Sn$_{4}$S$_{5}$Se$_{2}$Te [Cm, #8], +2.25% isotropic strain within the (001) plane by DFT (r2SCAN) -> longest distance from Sn to its first shell of neighbours 2.903 Å, strain normal to the (001) plane -1.038 %
Sn2GePb5 [Pmm2], +2% biaxial strain in the (001) plane by DFT (PBEsol) -> longest distance from Sn to its first shell of neighbours 2.939 Å, strain normal to the (001) plane -2.603 %
Hf2SnGeO8 [Immm], at 5 GPa by DFT (PBEsol) -> longest distance from Sn to its first shell of neighbours 2.090 Å, change in volume -2.235 %
MgSnZn$_{2}$O$_{4}$ [Cm, #8], +1.5% strain applied along the [001] axis by rev-vdW-DF2 -> longest distance from Sn to its first shell of neighbours 2.323 Å, mean transverse strain -0.431 %
ZnSnO2 [Pmm2] by PBE+D3(BJ) -> longest distance from Sn to its first shell of neighbours 2.264 Å
SnGeSb4Te8 [Cm], -2% uniaxial strain along [001] by DFT (PBE) -> longest distance from Sn to its first shell of neighbours 3.537 Å, mean transverse strain 0.230 %
SnGe$_{2}$ [C2/m, #12], +3% isotropic strain within the (001) plane by DFT (PBEsol) -> longest distance from Sn to its first shell of neighbours 2.868 Å, strain normal to the (001) plane -2.138 %
Sn$_{2}$GeSi$_{3}$N$_{8}$ [Pm, #6], -1.2% strain applied along the [001] axis by DFT (PBE) -> longest distance from Sn to its first shell of neighbours 2.086 Å, mean transverse strain 0.341 %